Formula, Symmetry, Case, Theory, Remark, Result
clean alpha-Al2O3 (0001), -, "ordered monolayer of the phosphonic acid C18H39O3P (R-PO(OH)2 → RPO3H* + H*, R = octadecyl, H* on a surface anion), molecules packed at 3.41 per nm², 2 to a cell", BEEF-vdW on rev-vdW-DF2 geometries, "this kind of calculation missed its lab check; such changes were mostly too negative; protons moved, so the layer isn't quite the equation's product; includes a rearrangement of the surface", coating-induced vacuum level shift without band bending 0.04 eV
first intermediate in the aqueous cleavage of the Hf-N bond of Hf(NH2)3-NHHf(NH2)3 (a cluster model of a nitrogen-rich nitride of Hf) by H2O2 (keeping its O-O bond), -, "3 further explicit waters, etchant at 1 mol/L, a path on which the metal first binds the new group; at this point: with the bond whole and a new group other than water on the metal", ωB97M-V/SMD//B3LYP-D4, -, Wiberg bond index of the Hf–N bond to the leaving group 0.46; central Hf atomic charge (IAO) 1.49 e; IAO partial charge of the leaving nitrogen atom -0.95 e
oxygen vacancy in 5:1:6 amorphous In-Ga-Zn oxide (In:Ga:Zn cation ratio), -, sample-averaged value, DD-PBE0, "a learned potential made the glass; not checked against measurements; some of its traps are shallow in r2SCAN, and may ionise in a larger cell", energy separation EC − ET for the +2/0 transition between the lowest-energy sites of the two charge states -0.07 eV
TiN, "Fm-3m, cubic", "freestanding 2.99-nm-thick (110)-oriented thin film, thickness 20 ML, temperature 300 K, current direction [1-10], resolved by atomic-sphere weights", r2SCAN meta-GGA, -, "G_layer/G_total (ballistic, layer 1 from the top, Ti/N) 7.5 %; G_layer/G_total (ballistic, layer 2 from the top, Ti/N) 4.0 %; G_layer/G_total (ballistic, layer 3 from the top, Ti/N) 3.6 %; G_layer/G_total (ballistic, layer 4 from the top, Ti/N) 5.0 %; G_layer/G_total (ballistic, layer 5 from the top, Ti/N) 4.9 %; G_layer/G_total (ballistic, layer 6 from the top, Ti/N) 4.7 %"
pristine GaAs (110) facet, -, "surface As atom (bonded to 3 Ga, and to Mo of the adsorbate; 0.3 Å below the adsorbate-free surface's top heavy atom) beside intact adsorbed MoO2Cl2, coverage = 0.74/nm2", r2SCAN+rVV10, -, min. As-Ga bond distance 2.45 angstrom; largest bonded As–Ga distance 2.47 angstrom; bond length between surface As and adsorbate Mo 2.74 angstrom
amorphous In-Ga-Zn oxide (In:Ga:Zn = 1:3:6), -, "O atom (of a hydroxyl; neighbours Zn at 2.04 Å (which has 5 O), Zn at 2.09 Å (4 O), In at 2.15 Å (6 O); H at 1.028 Å; 1.03 Å from the defect) at interstitial H (charge +1; as a hydroxyl; nearest metals Zn at 2.5 Å, Zn at 2.7 Å, In at 2.7 Å, Zn at 2.7 Å and Ga at 2.8 Å)", r2SCAN ΔSCF, "a learned potential made the glass; includes a lasting rearrangement of the glass; without the cell's charged background, about 0.2 eV higher per unit of positive charge", O 1s BE shift vs. mean O BE of the defect-free film 0.47 eV
gaseous Ni(OAc)2⁺, -, "doublet, cation of: bis(acetato)nickel", ωB97X-D3(BJ), -, net Hirshfeld charge on the Ni atom 0.65 e; Hirshfeld charge on each acetato ligand 0.18 e; unpaired spin population on nickel from Hirshfeld analysis 1.06; Hirshfeld spin population on each acetato ligand -0.03
Σ3 (112)[1-10] symmetric tilt grain boundary in rock-salt ZrN, -, -, r2SCAN meta-GGA, -, nearest-neighbor N-N distance (shortest) 2.61 angstrom; shortest N–Zr interatomic distance 2.15 angstrom; nearest-neighbor Zr-Zr distance (shortest) 2.74 angstrom